Simulation summary

At the PET-MAD-S 1.6 (machine-learned potential) level, CdZn2S3 in P3m1, No. 156 (+2.4% biaxial strain in the (0001) plane) shows an E_strained − E_unstrained of 8.896 meV/atom and a mean biaxial stress (tension positive) of 2.732 GPa.
At the SCAN level, ScInGaN3 in P3m1 (-1.6% biaxial strain in the (10-10) plane) shows an E_strained − E_unstrained of 7.721 meV/atom and a mean biaxial stress (tension positive) of -6.707 GPa.
According to r²SCAN, Hf2Si2SO7 in Cm, No. 8 (+5.4% shear strain between [100] and [010]) has an E_strained − E_unstrained of 5.963 meV/atom and a shear stress of 2.903 GPa.
According to GFN1-xTB (tight binding), NbTi3C4 in Pmmm, No. 47 (-1.2% biaxial strain in the (001) plane) has an E_strained − E_unstrained of 4.294 meV/atom and a mean biaxial stress (tension positive) of -6.372 GPa.
At the r²SCAN level, BaCaTi2O6 in Fm-3m, No. 225 (+0.75% biaxial strain in the (111) plane) shows an E_strained − E_unstrained of 1.648 meV/atom and a mean biaxial stress (tension positive) of 2.869 GPa.
At the r²SCAN level, α-WB (-1% uniaxial strain along [110]) shows an E_strained − E_unstrained of 2.050 meV/atom and an applied uniaxial stress (σ > 0 for tension) of -6.101 GPa.
According to PET-MAD-S 1.6 (machine-learned potential), Ru2PAs in Pmc21 (+2.25% shear strain between [010] and [001]) has an E_strained − E_unstrained of 1.794 meV/atom and a shear stress of 1.706 GPa.
According to MACE-MPA-0 (machine-learned potential), Nb2Mo3 in C2/m, No. 12 (+2% uniaxial strain along [100], other dimensions held) has an E_strained − E_unstrained of 6.678 meV/atom and an applied uniaxial stress (σ > 0 for tension) of 6.200 GPa.